{"formula": "YRuSi", "sg": "Pnma", "xc": "r2SCAN", "electron phonon coupling lambda": 0.56, "three lowest branches share of lambda [%]": 17, "superconducting temperature [K]": 2.2, "superconducting temperature anisotropic [K]": 2.4, "superconducting temperature by McMillan's formula [K]": 2.5, "superconducting temperature by Allen and Dynes formula [K]": 2.6}